formula; system; method; remark; core-level In 3d binding-energy shift (relative to its element's mean in the defect-free film) [eV]
low-density amorphous InGaZnO₄ (4.75 g/cm³); "In atom (with a share of the trapped electrons; neighbours O at 2.14, 2.16, 2.18, 2.33 and 2.41 Å; nearest metal In at 2.97 Å; 2.78 Å from the defect) at interstitial H (charge -1; as a hydroxyl; nearest metals Zn at 2.5 Å, In at 2.8 Å, Ga at 2.9 Å, In at 2.9 Å and Ga at 3.5 Å)"; HSE06 ΔSCF on r²SCAN geometries; "not checked against measurements; a learned potential made the glass; it may ionize in a larger cell; metals trap two of the electrons, and in HSE06 such forms are almost never as stable as charge +1; includes a lasting rearrangement of the glass; without the cell's charged background, about 0.2 eV higher per unit of positive charge"; -0.61